We ran HSE06 on r2SCAN+rVV10 geometries on ZB AlN containing 4.17% calcium and 4.17% titanium (cation basis) (fully relaxed, single Al44Ca2Ti2N48 SQS) (remark: not checked against measurements) and found that its highest filled level relative to the wurtzite phase's (aligned at the anions) is 0.56 eV and its lowest empty level relative to the wurtzite phase's (aligned at the anions) is -0.47 eV.

We ran transition-state theory on r2SCAN+rVV10 on Mo(CO)6 adsorbed on a full inhibitor layer of butylphosphonic acid (bound by BuPO3H2 → PC4H10O3* + ½ H2; 5.4 per nm²), less one molecule per cell, on bare W(110) (1.48 nm² cell) (remark: not checked against measurements; the reference layer relaxed to a lower form; with estimated vibrations) and found that its Arrhenius activation energy of molecular desorption (250 °C) is 0.43 eV, its log10 of the prefactor of molecular desorption in s⁻¹ (250 °C) is 16.4, its log10 of the rate constant of molecular desorption in s⁻¹ (150 °C) is 11.3, its log10 of the rate constant of molecular desorption in s⁻¹ (250 °C) is 12.3 and its log10 of the rate constant of molecular desorption in s⁻¹ (350 °C) is 13.0.

When the initial uptake of HfI4 after the inhibitor acetylacetone (enol) (100 Pa; a full layer wherever it stays) on clean W(110) compared with amorphous SiO2 with an OH density of 4.1 nm⁻² (P_prec = 10 Pa) is calculated with transition-state theory on optB88-vdW//r2SCAN+rVV10 (no better than guessing on published processes) (remark: r2SCAN+rVV10 missed its lab check on sticking probabilities; first steps on ideal surfaces, not a film's selectivity; one patch of a glass that a learned potential made; the reference surface relaxed to a lower form; the slab has a lower form; this approach missed its lab check on selectivity), the log10 of the uptake rate on W(110) over that on SiO2 (150 °C) is -17.4.

We ran DD-PBE0 on F on O's site in amorphous In-Zn oxide (In:Zn = 1:1) (at an O site originally bonded to Zn at 1.95 Å, In at 2.07 Å, Zn at 2.08 Å, In at 2.14 Å) (remark: a learned potential made the glass; not checked against measurements; one site in one model) and found that its reaction energy of filling the O vacancy (negative if favourable) (from ½F2, charge 0 when empty and +1 when filled, Fermi level at the conduction band minimum) is -4.12 eV and its reaction energy of filling the O vacancy (negative if favourable) (from ½F2, charge +2 when empty and +1 when filled, Fermi level at the conduction band minimum) is -4.84 eV.

We ran ωB97M-V//ωB97X-D3(BJ) on the gas-phase dissociative electron attachment e⁻ + TaCl4(dmae) → TaCl4 + dmae⁻ (dmae: 2-dimethylaminoethoxo) (remark: not checked against measurements) and found that its thermochemical threshold energy at 0 K is 3.15 eV.

When an O atom (neighbours Ga at 1.85 Å (which has 4 O), Ga at 1.85 Å (4 O), Zn at 1.89 Å (3 O); 2.84 Å from the defect) at an O vacancy (charge 0; the missing O was bonded to 2 Ga and 1 Zn; nearest metals Ga at 1.5 Å, Ga at 1.8 Å, Zn at 2.7 Å, Ga at 3.4 Å and Zn at 3.5 Å) in amorphous indium gallium zinc oxide with an atomic ratio of In:Ga:Zn = 1:3:2 is calculated with r2SCAN with a full core hole (remark: such values missed their lab check; a learned potential made the glass), the shift of the onset of the O K-edge absorption (relative to the same atom without the defect) is 0.40 eV and the shift of the centroid of the O K-edge absorption (relative to the same atom without the defect) is 0.12 eV.

When a single gas-phase pair of neutral Cl and As atoms (lowest-energy electronic state found) is calculated with scalar-relativistic r2SCAN, the highest occupied orbital energy (1.1 Å apart) is -3.51 eV, the highest occupied orbital energy (1.2 Å apart) is -3.66 eV, the highest occupied orbital energy (1.3 Å apart) is -3.85 eV, the highest occupied orbital energy (1.4 Å apart) is -4.08 eV, the highest occupied orbital energy (1.5 Å apart) is -4.32 eV and the highest occupied orbital energy (1.6 Å apart) is -4.58 eV.

We ran ωB97X-D3(BJ) on gaseous Mo(MeCp)(CO)2(NO)⁺ (doublet, cation of: dicarbonyl(methylcyclopentadienyl)(nitrosyl)molybdenum) and found that its C-Mo-N angle is 92 degrees and its MeCp-Mo-N angle is 123 degrees.